First-principles data

GePt4Si3 (Pm, no. 6), -2% [001] uniaxial strain; r2SCAN meta-GGA; electronic DOS in a window of about ±0.2 eV centered on the Fermi energy: 0.222 states/eV per atom; energy difference ΔE with respect to the unstrained lattice: 3.757 meV/atom; stress along the uniaxial loading direction (positive for tension): -3.859 GPa
ZrAu2Zn (Fm-3m); DFT (PBEsol); electronic DOS in a window of about ±0.2 eV centered on the Fermi energy: 0.400 states/eV per atom; average Fermi velocity: 6.804 10⁵ m/s; Drude ħω_p (rms average over x, y and z): 5.420 eV; (ρλ)_avg over directions: 12.29 10⁻¹⁶ Ω m²